Calculated properties

HSE06 ΔSCF on r2SCAN geometries predicts that a Zn atom (neighbours O at 1.93, 2.00 and 2.04 Å; H at 1.69 Å; nearest metal Zn at 2.83 Å; 1.64 Å from the defect) at an O vacancy holding one H (charge +1; as H on metal; the missing O was bonded to 1 In, 1 Ga and 2 Zn; nearest metals Zn at 1.6 Å, In at 2.2 Å, Zn at 2.6 Å, Ga at 3.1 Å and In at 3.4 Å) in melt-quenched amorphous InGaZnO$_{4}$ (quench rate 270 K/ps) (remark: not checked against measurements; a learned potential made the glass; includes a lasting rearrangement of the glass; without the cell's charged background, about 0.2 eV higher per unit of positive charge) has a ΔBE(Zn 2p) relative to the Zn mean in the defect-free film of 0.08 eV.
transition-state theory on r2SCAN+rVV10 gives the reaction O-H* + MoOCl4 → O-MoOCl3* + HCl at a full inhibitor layer of butylphosphonic acid (bound by BuPO3H2 + OH* → PC4H10O3* + H2O; 3.4 per nm²) on amorphous SiO$_{2}$ with 4.1 OH/nm² (surface cell area 1.45 nm², p = 10 Pa) (remark: not checked against measurements; from a constrained structure, not a true saddle; one patch of a glass that a learned potential made; the slab has a lower form; the true top may be higher; with estimated vibrations) a log₁₀ of the net reaction rate per surface site (s⁻¹) at 250 °C, side reactions ignored of -21.9, a log₁₀ of the net reaction rate per surface site (s⁻¹) at 400 °C, side reactions ignored of -17.3 and a log₁₀ of the net reaction rate per surface site (s⁻¹) at 550 °C, side reactions ignored of -14.3.